Simulation summary

| Crystal | Functional | Minimum optical vibrational frequency [cm^-1] |
|---|---|---|
| ziesite (copper divanadate) | r²SCAN+U | 56 |